First-principles data

[transition-state theory on optB88-vdW//r2SCAN+rVV10] amorphous SiO2 with 4.1 OH per nm², reaction [C2F3O2]* + Ru(tmm)(CO)3 → [C2F3O2]Ru(tmm)(CO)2* + CO (Ru(tmm)(CO)3 = tricarbonyl(trimethylenemethane)ruthenium) at a full inhibitor layer of CF3COOH (bound by CF3COOH + OH* → C2O2F3* + H2O; 3.4 per nm²), less one molecule per cell,, 1.45 nm² cell, gas at 10 Pa (remark: not checked against measurements; an unconfirmed saddle; one patch of a glass that a learned potential made; the slab has a lower form; with estimated vibrations): lg(r_net / s⁻¹) per site, competing pathways excluded, T = 150 °C = -12.8, lg(r_net / s⁻¹) per site, competing pathways excluded, T = 250 °C = -10.7, lg(r_net / s⁻¹) per site, competing pathways excluded, T = 350 °C = -9.3